With DFT-r2SCAN, we obtain for tetragonal BeAs2O6 in I-42m, No. 121 a calculated lowest direct bandgap of 4.49 eV.

With DFT-r2SCAN, we obtain for hexagonal Tm3Lu3AuBi2 intermetallic in P-62m, No. 189 an average volume per atom of 26.9 Å^3/atom.

Calculations on monoclinic TaOI3 in C2/m, No. 12 with r²SCAN+D4 yield an average volume per atom of 31.9 Å^3/atom.

With r²SCAN+rVV10, we obtain for orthorhombic cesium silver copper fluoride Cs2AgCuF8 in Immm, No. 71 a magnetization M of 0.00 Bohr magnetons per atom.

With r²SCAN+rVV10, we obtain for orthorhombic magnesium manganese selenide MgMnSe2 in Pna21, No. 33 a calculated band gap of 2.91 eV.

With r²SCAN+U, we obtain for rhombohedral samarium manganese oxide SmMnO3 in R-3, No. 148 (remark: 4f moments left out) a magnetization M of 0.80 Bohr magnetons per atom.

Calculations on monoclinic LiBePO4 in P21/c, No. 14 with DFT-r2SCAN yield a density of 2.66 g cm⁻³, a decomposition energy ΔE_d (compound minus competing phases) of 6 meV/atom and a cohesion energy of 5.57 eV/atom.

Calculations on monoclinic yttrium cobalt carbide Y2Co17C in C2/m, No. 12 with DFT-r2SCAN yield a maximum magnetic moment on an individual atom of 1.99 Bohr magnetons, a saturation magnetization of 1.36 T, an abs(P(E_F)) of 57 % and a FM stabilisation energy against the most favourable competing order of 97 meV per magnetic atom.

Calculations on rhombohedral sodium gold arsenide Na5AuAs2 in R-3m, No. 166 (start: r²SCAN) with G0W0 from r²SCAN yield a minimum direct band gap E_g (G0W0 on r2SCAN) of 1.92 eV and an E_g,dir − E_g (G0W0 on r2SCAN) of 0.56 eV.

Calculations on orthorhombic lithium niobium oxide Li3NbO4 in Pmn21, No. 31 with DFT-HSE06 yield a calculated band gap of 6.94 eV.

With DFT-PBE, we obtain for hexagonal Laves phase WBe2 a magnetization M of 0.00 Bohr magnetons per atom.

Calculations on GaAlN2 in P3m1 with DFT-r2SCAN yield an E_f of -1.13 eV/atom.

With DFT-r2SCAN, we obtain for orthorhombic Sr4CaPtCd2 intermetallic in Fmmm, No. 69 an E_f of -0.45 eV/atom.

Calculations on orthorhombic CsMn4AsSe3 in Amm2, No. 38 with DFT-HSE06 yield an average volume per atom of 32.0 Å^3/atom.

With r²SCAN+U, we obtain for monoclinic yttrium cobalt manganese oxide Y2CoMnO6 in P21/c, No. 14 a maximum magnetic moment on an individual atom of 2.73 Bohr magnetons, a saturation magnetization of 0.64 T and a FM stabilisation energy against the most favourable competing order of 9.4 meV per magnetic atom.

With DFT-PBE, we obtain for double perovskite La2MgZrO6 a calculated lowest direct bandgap of 4.24 eV.